First-principles data

niobium copper silicide (Nb2CuSi2) (Immm, orthorhombic), (010) face, 12.9 Å film | PBEsol | density of states within about 0.2 eV of the Fermi level 0.570 states/eV per atom
Nb2Co intermetallic (I4/mcm, tetragonal), (101) face, 9.6 Å film | r2SCAN | mean distance to the nearest neighbour 2.497 Å | distance between the film's outermost nuclei 8.121 Å | shortest distance between two atoms 2.391 Å